Simulation summary

Mg2Os4Si5(010) slab (Ibam)
functional: r2SCAN
remark: perhaps lowered by a distortion
surface formation energy: 1.4 J/m^2

ThS (P63/mmc), (20-21) surface
functional: r2SCAN
surface formation energy: 1.1 J/m^2

Y3MnNi8 (R3m), (10-11) surface
functional: r2SCAN
surface formation energy: 1.7 J/m^2

RhPtAl2 (Fm-3m), (110) surface
functional: PBEsol
surface formation energy: 1.4 J/m^2

In3BrCl3 (R3c), (01-12) surface
functional: r²SCAN+rVV10
remark: perhaps lowered by a distortion
surface formation energy: 0.1 J/m^2

Ge3Te4S2(110) slab (Fdd2)
functional: r2SCAN
surface formation energy: 0.2 J/m^2

LiMgB3C3 (P6322), (0001) surface
functional: r2SCAN
remark: may be polar
surface formation energy: 1.8 J/m^2

LaPt4Ag(331) slab (F-43m)
functional: r2SCAN
surface formation energy: 1.6 J/m^2

LiLuMo2O8(112) slab (I-4)
functional: r2SCAN
surface formation energy: 0.6 J/m^2

LiAl3 (R-3m), (10-11) surface
functional: r2SCAN
surface formation energy: 0.8 J/m^2

ScGe3(010) slab (Cmcm)
functional: r2SCAN
surface formation energy: 1.1 J/m^2

BiIrSe2 (R-3m), (01-18) surface
functional: r²SCAN+rVV10
surface formation energy: 0.7 J/m^2

Pd3CuH4(010) slab (Pbam)
functional: r2SCAN
surface formation energy: 0.7 J/m^2

rock-salt LaN(210) slab
functional: r2SCAN
surface formation energy: 0.9 J/m^2

LiMgBi (Cmmm), (021) surface
functional: r2SCAN
remark: perhaps lowered by a distortion
surface formation energy: 0.2 J/m^2

Sr(N3)F(11-23) slab (P-6m2)
functional: r2SCAN
surface formation energy: 0.4 J/m^2

Ca2TaSi6N11(211) slab (P4bm)
functional: r2SCAN
remark: perhaps lowered by a distortion
surface formation energy: 1.9 J/m^2

Ga5P3Se3 (Pmc21), (210) surface
functional: r²SCAN+rVV10
surface formation energy: 0.8 J/m^2

AgSi2P3(021) slab (Cc)
functional: r²SCAN+rVV10
surface formation energy: 0.9 J/m^2

MgCu2Si2(114) slab (I4/mmm)
functional: PBEsol
surface formation energy: 1.2 J/m^2

Ra2Sn (Fm-3m), (110) surface
functional: r2SCAN
surface formation energy: 0.4 J/m^2

BeIn4Se7 (C2), (001) surface
functional: r2SCAN
surface formation energy: 0.5 J/m^2

PbSe2(201) slab (Pa-3)
functional: r²SCAN+rVV10
surface formation energy: 0.3 J/m^2

Sr3Pd2O5(001) slab (Immm)
functional: r²SCAN+rVV10
surface formation energy: 0.9 J/m^2